Computed values

1. Ca2W2N5 (#12): DFT (r2SCAN) shortest bond length from W to its first coordination sphere 1.778 angstrom, longest W–X distance (X = first-shell neighbor) 2.134 angstrom
2. monoclinic WO3 (P21/c): DFT-PBEsol shortest bond length from W to its first coordination sphere 1.786 angstrom, longest W–X distance (X = first-shell neighbor) 2.078 angstrom
3. Ta2NbW8 (C2/m): DFT (r2SCAN) shortest bond length from W to its first coordination sphere 2.749 angstrom, longest W–X distance (X = first-shell neighbor) 2.797 angstrom
4. SnWO5 (#5): DFT (r2SCAN) shortest bond length from W to its first coordination sphere 1.777 angstrom, longest W–X distance (X = first-shell neighbor) 2.116 angstrom
5. Sr2W3O8 (C2/m): DFT (r2SCAN) shortest bond length from W to its first coordination sphere 2.019 angstrom, longest W–X distance (X = first-shell neighbor) 2.140 angstrom
6. NbW4Mo2 (#8): DFT (r2SCAN) shortest bond length from W to its first coordination sphere 2.712 angstrom, longest W–X distance (X = first-shell neighbor) 3.237 angstrom
7. Cr3WB4 (Pc): DFT (r2SCAN) shortest bond length from W to its first coordination sphere 2.212 angstrom, longest W–X distance (X = first-shell neighbor) 2.327 angstrom